First-principles data

Task: estimate the PET-MAD-S 1.6 (machine-learned potential) result for B2Si13Sn15 in Cm (close pair).
Answer: pair interaction energy (negative = attractive) 0.092 eV

Q: What does CHGNet 0.3.0 (machine-learned potential) give for AsC₈Si₉ in Cm (mid pair)?
A: The pair interaction energy (negative = attractive) is -0.401 eV.

Task: estimate the PBEsol+D3 result for CN₇Si₆ in P3̄ (long dopant–dopant distance) (remark: doubtful: it includes the strain energy of another functional's geometry).
Answer: pair interaction energy (negative = attractive) -0.131 eV

Q: What does GFN1-xTB (tight binding) give for Si8Ge7S in Cm (close pair) (remark: doubtful: the reference from which the result counts may be unsound)?
A: The pair interaction energy (negative = attractive) is 0.640 eV.

Q: What does GGA-PBEsol give for As₈Ga₇Hg in P4̄m2 (long dopant–dopant distance) (remark: doubtful: it includes the strain energy of another functional's geometry)?
A: The pair interaction energy (negative = attractive) is 0.206 eV.

Q: What does GGA-PBE give for AlPb5S2Se2Te2 in Cm (close pair) (remark: doubtful: it includes the strain energy of another functional's geometry)?
A: The pair interaction energy (negative = attractive) is -0.058 eV.

Q: What does Tersoff (force field) give for a nanosheet of BC₈ (long dopant–dopant distance)?
A: The pair interaction energy (negative = attractive) is -0.056 eV.

Q: What does LDA give for AsMo₄S₂Te₅ in P3m1 (long dopant–dopant distance) (remark: doubtful: it includes the strain energy of another functional's geometry)?
A: The pair interaction energy (negative = attractive) is 0.330 eV.